First-principles data

formula; space group; functional; computed bandgap [eV]
PbSc3N2; P6_3/mmc; r2SCAN+rVV10; 0.00
ordered Hg0.25Zn0.75Te; Pmn2_1; HSE06; 1.58